First-principles data

La5Se4Zn in I4/mmm, no. 139
functional: r2SCAN+rVV10
electrons per atom (filled shells, Se 4p): 4.4
band centre from the Fermi level (filled shells, Se 4p): -4.30 eV

Rh2Y in P63/mmc, no. 194
functional: DFT (r2SCAN)
electrons per atom (filled shells, Y 4d): 2.0
band centre from the Fermi level (filled shells, Y 4d): -2.61 eV
electrons per atom (filled shells, Rh 4d): 8.3
band centre from the Fermi level (filled shells, Rh 4d): -2.76 eV